crystal & method & remark & Γ_hop per path in the easiest direction at 25 °C [s⁻¹] & Γ_hop per path in the easiest direction at 100 °C [s⁻¹] & Γ_hop per path in the easiest direction at 250 °C [s⁻¹] & Γ_hop per path in the easiest direction at 400 °C [s⁻¹] \\
\hline
single W adatom on a coherently strained Ru bilayer on a substrate of Pt(111) & transition-state theory on PBEsol & not checked against measurements; the added element's arrangement is assumed; the prefactor is assumed, and may be tenfold off & 91 & 17000 & 7.3e+06 & 2.2e+08 \\
adsorbed Mn monomer on Au(111) stretched biaxially by 1.5% & transition-state theory on RPBE with r²SCAN+rVV10's prefactor & not checked against measurements; only a scale, as the barrier is under 3 kT & 3.2e+11 & 4.9e+11 & 8e+11 & 1e+12 \\